- PtSe2, Bi substituting for Pt in a sheet, 14.3% Bi: PBE thickness excluding van der Waals radii 2.906 angstrom, average nearest-neighbor distance at the 6-coordinate dopant site 2.846 angstrom, change in the in-plane area per atom 1.646 %
- Pb2Sn2I7Br, sheet: PBE average nearest-neighbor distance ⟨dNN⟩ 3.171 angstrom, thickness excluding van der Waals radii 3.768 angstrom, lattice parameter a 9.184 angstrom, b-axis lattice constant 15.92 angstrom, average distance between Br and its 3 nearest neighbours 3.056 angstrom, average distance between I and its 3 nearest neighbours 3.249 angstrom
- As2Nb3P2Ta (Pmm2): PBE N(E) within ~0.4 eV of EF 0.238 states/eV per atom
- KNO3 (nitrate of potash) (R3m), Ba_K defect, sublattice concentration 1/7: MACE-MPA-0 (machine-learned potential) ΔE_sub -2.2 eV
- BaHfO6SrTi (F-43m): PBE D_calc 6.729 g/cm³, average nearest-neighbor distance ⟨dNN⟩ 2.176 angstrom, lattice parameter a 8.145 angstrom, average distance between Ti and its 5 nearest neighbours 1.988 angstrom, average distance between Hf and its 5 nearest neighbours 2.084 angstrom
- OSm (Fm-3m): LDA (remark: doubtful) N(E) within ~0.4 eV of EF 1.809 states/eV per atom, DOS spin polarization near EF 94.56 %
- InN5Sc4 (R-3m): MACE-MPA-0 (machine-learned potential) Voigt–Reuss–Hill shear modulus 127.4 GPa, Hill Young's modulus EH 310.3 GPa, elastic stiffness coefficient c11 391.4 GPa, elastic stiffness coefficient c12 104.0 GPa, elastic stiffness coefficient c13 82.13 GPa, elastic stiffness coefficient c33 337.3 GPa
- BaSr2Nb3O9 (P-3m1): MACE-MPA-0 (machine-learned potential) ΔHf -2.9 eV/atom